Computed values

O_i near the m-ZrO$_2$(001)/a-SiO$_2$ interface (3.6 Å into the monoclinic ZrO2 from interface 1, bonded to 1 O + 3 Zr at charge +2, bonded to 3 Zr at charge -2) was studied in HSE06 (remark: one site in one model; shallow levels aren't counted; includes a wider rearrangement of the stack; the defect moves or rebonds away from this site; its depth differs with its charge), where its stable charge with the Fermi level at the VBM of monoclinic ZrO2 equals 2 e and its stable charge with the Fermi level at the CBM of monoclinic ZrO2 equals -2 e.